First-principles data

1. antifluorite Be2B (Fm-3m), (111) surface, 10.6 Å film: PBEsol DOS within ~0.2 eV of E_F 0.306 states/eV per atom
2. VNbS4 (Cmmm), (010) surface, 16.6 Å film: LDA DOS within ~0.2 eV of E_F 0.619 states/eV per atom
3. MnRuP2(001) surface (#11), film 6.0 angstroms in thickness: PBEsol (remark: doubtful) DOS within ~0.2 eV of E_F 1.138 states/eV per atom
4. L12 Pt3Fe(111) surface, film 6.7 angstroms in thickness: r²SCAN (remark: not the ground state) DOS within ~0.2 eV of E_F 0.827 states/eV per atom, DOS spin polarization near E_F -32.17 %, maximum spin magnetic moment on a single atom 3.510 μB
5. TiVO4 (Cmmm), (010) surface, 9.9 Å film: PBEsol DOS within ~0.2 eV of E_F 0.350 states/eV per atom, DOS spin polarization near E_F 99.82 %, maximum spin magnetic moment on a single atom 1.341 μB
6. BaHfO2 (#160): PBEsol DOS within ~0.2 eV of E_F 0.208 states/eV per atom, average Fermi velocity 1.912 10⁵ m/s
7. MnAu2(001) surface (#139), film 4.3 angstroms in thickness: LDA DOS within ~0.2 eV of E_F 0.481 states/eV per atom, DOS spin polarization near E_F -35.90 %, maximum spin magnetic moment on a single atom 3.973 μB
8. TaVC2 (#166): r²SCAN DOS within ~0.2 eV of E_F 0.389 states/eV per atom, average Fermi velocity 5.086 10⁵ m/s
9. Mo2Cr (I4/mmm), (110) surface, 6.5 Å film: r²SCAN (remark: doubtful) DOS within ~0.2 eV of E_F 1.002 states/eV per atom
10. GeBi2I2 (#166), sheet, 2-layer: PBE+D3(BJ) (remark: doubtful) DOS within ~0.2 eV of E_F 0.032 states/eV per atom
11. RuCoAl2(110) surface (#123), film 6.2 angstroms in thickness: LDA DOS within ~0.2 eV of E_F 1.104 states/eV per atom
12. TiPdSi2 (Pmn21), (010) surface, 11.8 Å film: PW91 DOS within ~0.2 eV of E_F 0.628 states/eV per atom
13. CoPtAl2(010) surface (#26), film 20.6 angstroms in thickness: PBEsol DOS within ~0.2 eV of E_F 0.686 states/eV per atom
14. ferrite (Fe), (001)-oriented surface, film 5.7 angstroms in thickness: PBE DOS within ~0.2 eV of E_F 1.374 states/eV per atom, DOS spin polarization near E_F -68.61 %, maximum spin magnetic moment on a single atom 2.926 μB
15. FeMn(110) surface (#221), film 5.9 angstroms in thickness: LDA (remark: doubtful: the cells may differ in a second way, such as a distortion that only some of them made, so their differences needn't come from the stated change) DOS within ~0.2 eV of E_F 1.707 states/eV per atom
16. In (I4/mmm), (001) surface, 18.0 Å film: PBEsol DOS within ~0.2 eV of E_F 0.491 states/eV per atom
17. Ni2Al5 (#12): PBEsol DOS within ~0.2 eV of E_F 0.356 states/eV per atom
18. C14 HfAl2(10-10) surface (#194), film 13.5 angstroms in thickness: r²SCAN DOS within ~0.2 eV of E_F 0.381 states/eV per atom
19. CoNiB2(100) surface (#12), film 3.6 angstroms in thickness: PBEsol DOS within ~0.2 eV of E_F 0.600 states/eV per atom
20. TiNbCu2(110) surface (#99), film 6.6 angstroms in thickness: PBEsol DOS within ~0.2 eV of E_F 1.068 states/eV per atom
21. awaruite (Ni3Fe): PBE DOS within ~0.2 eV of E_F 0.738 states/eV per atom, average Fermi velocity 2.995 10⁵ m/s, DOS spin polarization near E_F -58.00 %, maximum spin magnetic moment on a single atom 2.849 μB [experiment: ordered moment = 3.1 μB (single crystal, for Fe, 300 K, atomically ordered, neutron scattering)]
22. NiTi2(111) surface (#225), film 13.3 angstroms in thickness: PBEsol DOS within ~0.2 eV of E_F 1.707 states/eV per atom
23. VWN2 (Imm2), (100) surface, 9.8 Å film: r²SCAN DOS within ~0.2 eV of E_F 0.417 states/eV per atom
24. MoP2 (Cmc21), (010) surface, 22.3 Å film: vdW-DF2 DOS within ~0.2 eV of E_F 0.222 states/eV per atom
25. W (Im-3m), (110) surface, 8.9 Å film: SCAN DOS within ~0.2 eV of E_F 0.684 states/eV per atom
26. Fe5PtNi4 (#123): PBEsol DOS within ~0.2 eV of E_F 0.652 states/eV per atom, DOS spin polarization near E_F -44.23 %, Hill shear modulus 107.5 GPa, Young's modulus (Voigt–Reuss–Hill average) 277.4 GPa, elastic modulus C11 420.4 GPa, elastic modulus C12 73.38 GPa
27. FeCoNi (Imm2), (010) surface, 8.8 Å film: PBEsol DOS within ~0.2 eV of E_F 1.142 states/eV per atom, DOS spin polarization near E_F -71.77 %, maximum spin magnetic moment on a single atom 2.844 μB
28. WMn2Sn(110) surface (#225), film 6.5 angstroms in thickness: r²SCAN (remark: doubtful) DOS within ~0.2 eV of E_F 1.287 states/eV per atom
29. TaNb3(110) surface (#225), film 11.7 angstroms in thickness: PBEsol DOS within ~0.2 eV of E_F 1.446 states/eV per atom
30. LiIn(110) surface (#221), film 14.2 angstroms in thickness: optB86b-vdW DOS within ~0.2 eV of E_F 0.307 states/eV per atom
31. Fe3Co3NiPd2(10-10) surface (#157), film 7.7 angstroms in thickness: PBEsol (remark: doubtful) DOS within ~0.2 eV of E_F 1.098 states/eV per atom, maximum spin magnetic moment on a single atom 2.877 μB
32. TaAl (R-3m), (10-10) surface, 5.1 Å film: PBE DOS within ~0.2 eV of E_F 0.812 states/eV per atom